Simulation summary

Within r2SCAN, the (110) surface of Sr2SnO4 [Cmce] (10.4 Å film) is found to have a surface energy per unit area of 1.3 J m-2.
Within OFR2, substitutional Cu in tellurium [P3_121] (substituted fraction x = 1/27) (remark: doubtful: it includes the strain energy of another functional's geometry) is found to have a ΔE_sub of 0.8 eV.
The neutral Ag vacancy in AgScSe2 [P-42_1m] (32 atoms per supercell) was studied in mBJ, where its theoretical largest E_g near the Fermi energy equals 0.850 eV and its theoretical energy separation between the highest filled and lowest empty states equals 0.000 eV.
Ca2Bi3 [C2/m] was studied in r2SCAN, where its V/N equals 32 Å^3/atom.
A Cu atom occupying a Li lattice site in Pd2Li [Fd-3m] (substituted fraction x = 1/8) was studied in PET-OMat-S (machine-learned potential), where its ΔE_sub equals 1.6 eV.
A Zn atom occupying a Cd lattice site in SnCd2Se4 [I-42m] (substituted fraction x = 1/10) was studied in HSE06, where its theoretical largest E_g near the Fermi energy equals 2.114 eV and its theoretical energy separation between the highest filled and lowest empty states equals 2.114 eV.
Ga substituting for Zn (next to 4 Te) in HgZn2STe2 [P3m1] (1 in 8) was studied in r2SCAN, where its theoretical energy separation between the highest filled and lowest empty states equals 0.000 eV.
Within PBEsol, an O atom occupying a N lattice site in manganese gallium nitride [R-3m] (substituted fraction x = 1/7) (remark: doubtful: the average over energy may be far from the value at the Fermi level itself, and can even change the other way) is found to have a DOS within ~0.4 eV of E_F of 0.779 states/eV per atom and a spin polarization P close to the Fermi level of -11.58 %.
Within PBEsol, a neutral Si-on-Mg antisite in Mg2IrSi2 [P4/mbm] (40-atom cell) is found to have an average outward relaxation of the first-neighbor shell around the defect of -0.010 Å and a largest atomic shift in the host crystal of 0.862 Å.
Within HSE06, the (010) surface plane of SnCd2Pb2Se5 [R-3m] (8.4 Å thick layer) is found to have an electron affinity (EA) of 3.5 eV.
Within SevenNet-0+D3(BJ) (machine-learned potential), Bi2Sb4SeTe8 [C2/m] is found to have a compression modulus of 43 GPa.
Neutral antisite Ti on the In sublattice in InIr2Ti2 [P4/mbm] (30 atoms per supercell) was studied in HSE06, where its DOS within ~0.4 eV of E_F equals 0.418 states/eV per atom.
Sn3Ni2IrLa3 [P31m] was studied in r²SCAN+SOC, where its DOS within ~0.4 eV of E_F equals 0.462 states/eV per atom.
The (100) surface of BaMnRuP2 [I-4m2] (7.8 Å film) was studied in rMS-RPBEl, where its magnetic moment per atom equals 0.5 μB/atom.
Sc2K2As2O [I4/mmm] was studied in PBEsol, where its DOS within ~0.4 eV of E_F equals 0.203 states/eV per atom.
The (110) surface plane of HgCu2SiS2Se2 [Fmm2] (8.3 Å thick layer) was studied in HSE06, where its electron affinity (EA) equals 5.5 eV.